Computed values

Sr<sub>2</sub>LiKF<sub>6</sub> (No. 36); DFT (r2SCAN); V/N: 16.6 Å³/atom
hexagonal perovskite caesium copper trichloride (No. 178); r²SCAN+rVV10; enthalpy of formation: -1.48 eV per atom
Co<sub>3</sub>PaB<sub>2</sub> (No. 191); DFT (r2SCAN); largest site-resolved magnetic moment: 0.45 μB; magnetization: 0.13 T; absolute DOS spin polarization at E<sub>F</sub>: 29 %; lowest energy among non-FM spin configurations, referenced to FM: 11.1 meV per magnetic atom
Pb3FeO4(OH) (P63); r²SCAN+U; enthalpy of formation: -1.25 eV per atom
Cu<sub>2</sub>TlS<sub>2</sub> (No. 139); DFT (r2SCAN); enthalpy of formation: -0.35 eV per atom
Cs3TaSe4 (I-43m), spin-unpolarized; DFT (r2SCAN); enthalpy of formation: -1.35 eV per atom
HfLiKF<sub>6</sub> (No. 129); DFT (r2SCAN); V/N: 14.9 Å³/atom
V<sub>2</sub>FeSe<sub>4</sub> (No. 109); r²SCAN+rVV10; net spin moment: 0.00 Bohr magnetons per atom